Computed values

Formula & Space group & Case & Functional & Electron affinity χ [eV] \\
\hline
Zn4TeSe3 & P-43m & (110) surface, ending in Zn2Se2 over Zn2TeSe, from the bulk band edges & HSE06 & 3.9 \\
Cu2CdSnTe3Se & Cm & (110) facet, top layer a half layer of Cd, then Te, from the bulk band edges & HSE06 & 4.5 \\